{"compound": "MoO3(ads) → MoO2(ads) + O(ads) on the Mo(110) surface", "method": "r2SCAN+rVV10//rev-vdW-DF2", "remark": "the same calculation in rev-vdW-DF2 missed its lab check", "activation energy from the adsorbed reactant [eV]": 0.20, "Ea,app (from the gas-phase reactant) [eV]": -6.51}
{"compound": "reaction Ru(hfac)(CO)* → Ru(hfac)* + CO* on Ru(0001)", "system": "hfac: hexafluoroacetylacetonate", "method": "optB88-vdW//rev-vdW-DF2", "remark": "the same calculation in rev-vdW-DF2 missed its lab check", "activation energy from the adsorbed reactant [eV]": 0.34}